formula  case  theory  remark  ⁸⁹Y isotropic hyperfine coupling constant [MHz]  ⁸⁹Y dipolar hyperfine coupling constant T (A∥ = A_iso + 2T) [MHz]
cubic yttria  zinc replacing yttrium (ZnY), charge +2, spin 3/2, on the Y site with 6 O at a mean 2.28 Å, about C3 symmetry, nucleus: Y with 6 O at 2.21 to 2.36 Å, 2.31 Å from the atom with the most spin, mean of 3 alike  DD-PBE0 on HSE06 geometries  a lower, rearranged state exists; the ground state is unsure; the isotropic part lacks core polarization  2.33  -0.05